According to r²SCAN, Mg3ScO4 (Pm-3m) has a shear modulus of 107 GPa and a Young's modulus of 259 GPa. According to r²SCAN, Ta2NbMoCN3 (P3m1) has a volume of 10.7 Å³/atom. According to r²SCAN, from the optical spectrum, Ca13Zr2Ir2 (I4/mmm) (wavelength: 633, thickness: 10) has a plasma energy of the free electrons of 1.81 eV. According to r²SCAN+rVV10, Hg2AsP3 (P21) has a shear modulus of 29 GPa and a Young's modulus of 74 GPa. At the r²SCAN level, Co6Al5Si (Cmmm) shows a shear modulus of 129 GPa and a Young's modulus of 316 GPa. According to r²SCAN, the (40-41) Ta4CN3 surface (P-6m2) has a surface energy of 2.95 J/m2. At the r²SCAN+rVV10 level, Li4PbTe3 (R-3m) shows a formation energy of -0.99 eV/atom. At the r²SCAN level, Li3Hg (Pm-3m) shows a least plasma energy over polarisations of 6.72 eV, a ratio of the second-greatest to the greatest of the three principal plasma energies of 1, a share of sunlight that a flat surface absorbs of 11 %, a transmittance of daylight through a film 10 nm thick of 46 %, a plasmonic quality −ε1/ε2 at 633 nm of 4.15 and a reflectance at 633 nm of 90 %. According to ensemble Monte Carlo (on r²SCAN's valleys corrected by HSE06), Ag2BeSiTe4 (I-4) (bands: hse06, direction: fastest, kelvin: 300, field: 100, length: 50) has a maximum drift velocity of electrons of 0.72 10⁷ cm/s, a field at which electrons reach 90% of their maximum velocity of 28 kV/cm, a fall of the electrons' velocity between the field of its maximum and twice that field of 16 %, a drift velocity of electrons at 100 kV/cm of 0.55 10⁷ cm/s, a mean energy of electrons at 100 kV/cm of 0.205 eV and a mean velocity of electrons over their first 50 nm at 100 kV/cm of 0.77 10⁷ cm/s. At the r²SCAN level, TiSn7O16 (Immm) shows a density of 6.61 g/cm³, an energy above competing phases of 15 meV/atom and a cohesive energy of 5.08 eV/atom. At the HSE level, Li2UON2 (P4/mmm) shows a calculated band gap of 0.70 eV. According to r²SCAN, Ba3Al4O9 (P-1) has a bulk modulus of 84 GPa.